{"formula": "Zn₂BaSi", "sg": "P6₃/mmc", "xc": "r2SCAN+SOC", "DOS within ~0.2 eV of EF [states/eV per atom]": 0.509, "ΔE relative to R3m [meV atom⁻¹]": 24.44}
{"formula": "Al₃Pd₂RhY₂La", "sg": "Amm2", "case": "uniaxial [001] strain of +3%, laterally clamped", "xc": "WC", "DOS within ~0.2 eV of EF [states/eV per atom]": 0.725}